near-interface Si dangling bond (back bonds: 2 Si, 1 O) in HfO2 on Si(001) (0.4 Å into the Si from interface 1, the upper (001) face of Si against HfO2, total charge 0, reaction: Si-H + NH3 → Si-NH2 + H2) was studied in DFT-r2SCAN (remark: one path at one site in one model; not checked against measurements), where its energy of the initial state relative to the neutral passivated site alone and NH3 in the gas equals 0.18 eV and its energy of the transition state relative to the neutral passivated site alone and NH3 in the gas equals 1.66 eV.